Computed values

With DFT-PBEsol, we obtain for rutile TiO2 with 2 Al for Ti and 2 F for O in 8 formula units (lowest arrangement found, stress-free, space group Cm, the ideal rutile cell's axes a ≤ b) (remark: the same calculation in PBEsol on the r2SCAN+rVV10 structure missed its lab check) a high-frequency dielectric constant along a of 5.32, a high-frequency dielectric constant along b of 5.32 and an optical-frequency dielectric constant for E ∥ c of 6.50. With PBEsol on r2SCAN+rVV10 geometries, we obtain for rutile-type TiO2 with 2 substitutional Al on the Ti sublattice and 1 vacancy on the O sublattice per 16-formula-unit cell (epitaxial (101) film at 50% of the coherent strain on SnO2, lowest in energy of the configurations tested, P1, referred to ideal rutile axes) (remark: this method missed its lab check; the rutile cell can't hold a distortion that may lower it; for one orientation of the dopants) a high-frequency dielectric constant along a of 5.98, a high-frequency dielectric constant along b of 5.99 and an optical-frequency dielectric constant for E ∥ c of 7.47. With DFT-PBEsol, we obtain for Ruddlesden-Popper-type Ca3Zr2O7 (unstressed polar Cmc2₁ phase, ideal Ruddlesden-Popper axes with a ≤ b) (remark: the same calculation in PBEsol on the r2SCAN+rVV10 structure missed its lab check) a high-frequency dielectric constant along a of 4.40, a high-frequency dielectric constant along b of 4.40 and an optical-frequency dielectric constant for E ∥ c of 4.29. With DFT-PBEsol, we obtain for the rutile polymorph of TiO2 ((001) film strained to 50% of the lattice mismatch with WO2, space group I-4, ideal rutile axes with a ≤ b) (remark: the same calculation in PBEsol on the r2SCAN+rVV10 structure missed its lab check) a high-frequency dielectric constant along a of 6.38, a high-frequency dielectric constant along b of 6.38 and an optical-frequency dielectric constant for E ∥ c of 8.33. Calculations on rutile TiO2 with 1 In for Ti and 1 Sb for Ti in 8 formula units (lowest arrangement found, stress-free, space group Cm, the ideal rutile cell's axes a ≤ b) with PBEsol on r2SCAN+rVV10 geometries (remark: this method missed its lab check) yield a high-frequency dielectric constant along a of 6.24, a high-frequency dielectric constant along b of 6.24 and an optical-frequency dielectric constant for E ∥ c of 7.29. With DFT (LDA), we obtain for Ruddlesden-Popper-type Ca3Ti2O7 ((001) film at -2% biaxial strain, space group Cmc21, the ideal Ruddlesden-Popper cell's axes a ≤ b) (remark: the same calculation in PBEsol on the r2SCAN+rVV10 structure missed its lab check) a high-frequency dielectric constant along a of 5.64, a high-frequency dielectric constant along b of 5.64 and an optical-frequency dielectric constant for E ∥ c of 5.29. With DFT-PBEsol, we obtain for Sn-doped rutile TiO2 (1 Sn replacing Ti in 8 formula units) (fully strained epitaxial (101) film on RuO2, P1 phase, ideal rutile axes) (remark: the same calculation in PBEsol on the r2SCAN+rVV10 structure missed its lab check; for one orientation of the dopants) a high-frequency dielectric constant along a of 7.01, a high-frequency dielectric constant along b of 6.79 and an optical-frequency dielectric constant for E ∥ c of 8.01. Calculations on anatase TiO2 with 1 Sc for Ti and 1 Ta for Ti in 8 formula units (lowest arrangement found, stress-free, space group P-42m, the ideal anatase cell's axes a ≤ b) with DFT (LDA) (remark: the same calculation in PBEsol on the r2SCAN+rVV10 structure missed its lab check) yield a high-frequency dielectric constant along a of 6.35, a high-frequency dielectric constant along b of 6.35 and an optical-frequency dielectric constant for E ∥ c of 5.72. Calculations on rutile TiO2 with 2 Sc for Ti and 1 O vacancy in 16 formula units (lowest arrangement found, stress-free, space group P1, the ideal rutile cell's axes a ≤ b) with DFT-PBEsol (remark: the same calculation in PBEsol on the r2SCAN+rVV10 structure missed its lab check; the rutile cell can't hold a distortion that may lower it) yield a high-frequency dielectric constant along a of 6.37, a high-frequency dielectric constant along b of 6.36 and an optical-frequency dielectric constant for E ∥ c of 7.47. Calculations on rutile-type TiO2 with 2 substitutional La on the Ti sublattice and 1 vacancy on the O sublattice per 12-formula-unit cell (lowest-energy configuration found, relaxed to zero stress, space group P1, parent rutile axes with a ≤ b) with DFT (LDA) (remark: the same calculation in PBEsol on the r2SCAN+rVV10 structure missed its lab check; the rutile cell is probably only metastable; the rutile cell is partly reconstructed; the rutile cell can't hold a distortion that may lower it) yield a high-frequency dielectric constant along a of 5.97, a high-frequency dielectric constant along b of 6.29 and an optical-frequency dielectric constant for E ∥ c of 6.54. With DFT-PBEsol, we obtain for Sn-doped rutile TiO2 (1 Sn replacing Ti in 8 formula units) ((001) film biaxially strained by 0%, space group C2/m, indexed on the ideal rutile cell with a ≤ b) (remark: the same calculation in PBEsol on the r2SCAN+rVV10 structure missed its lab check) a high-frequency dielectric constant along a of 6.68, a high-frequency dielectric constant along b of 6.68 and an optical-frequency dielectric constant for E ∥ c of 8.01. With DFT-PBEsol, we obtain for Zr-substituted perovskite SrTiO3 (1 Zr on Ti sites per 4 formula units) ((110) epilayer with -2% biaxial strain, sp. gr. P1, pseudocubic a ≤ b) (remark: the same calculation in PBEsol on the r2SCAN+rVV10 structure missed its lab check; for one orientation of the dopants) a high-frequency dielectric constant along a of 5.60, a high-frequency dielectric constant along b of 5.62 and an optical-frequency dielectric constant for E ∥ c of 5.71. With DFT (LDA), we obtain for rutile-type TiO2 with 2 substitutional Ga on the Ti sublattice and 1 vacancy on the O sublattice per 12-formula-unit cell (lowest arrangement found, stress-free, space group Pmm2, the ideal rutile cell's axes a ≤ b) (remark: the same calculation in PBEsol on the r2SCAN+rVV10 structure missed its lab check) a high-frequency dielectric constant along a of 6.43, a high-frequency dielectric constant along b of 6.43 and an optical-frequency dielectric constant for E ∥ c of 7.66. With DFT-PBEsol, we obtain for a rutile TiO2/GeO2 (001) superlattice (2/2 cation-plane stacking, stress-free, P-421m symmetry, parent rutile axes (a ≤ b)) (remark: the same calculation in PBEsol on the r2SCAN+rVV10 structure missed its lab check) a high-frequency dielectric constant along a of 5.92, a high-frequency dielectric constant along b of 5.92 and an optical-frequency dielectric constant for E ∥ c of 6.69. Calculations on SrTiO3 perovskite ((001) film at 0% biaxial strain, space group Cc, pseudocubic axes a ≤ b) with DFT-PBEsol (remark: the same calculation in PBEsol on the r2SCAN+rVV10 structure missed its lab check; its symmetry isn't settled) yield a high-frequency dielectric constant along a of 6.11, a high-frequency dielectric constant along b of 6.11 and an optical-frequency dielectric constant for E ∥ c of 6.12. Calculations on rutile TiO2 ((111) film at -0.5% biaxial strain, space group C2/m, the ideal rutile cell's axes a ≤ b) with DFT (LDA) (remark: the same calculation in PBEsol on the r2SCAN+rVV10 structure missed its lab check) yield a high-frequency dielectric constant along a of 7.47, a high-frequency dielectric constant along b of 7.47 and an optical-frequency dielectric constant for E ∥ c of 8.84.